Within WC, cubic Lu$_{4}$PdCd in No. 216 is found to have a calculated band gap E$_{g}$ of 0.00 eV. orthorhombic PtPdGeSi in No. 26 was studied in PBE (remark: doubtful: it includes the strain energy of another functional's geometry), where its E$_{form}$ equals -0.52 eV atom⁻¹. Within PBEsol, orthorhombic GaAlNBi in No. 25 is found to have an average volume per atom of 19.4 Å^3/atom. Within PET-MAD-S 1.6 (machine-learned potential), WMoN2 in P63/mmc is found to have an E$_{form}$ of -0.44 eV atom⁻¹.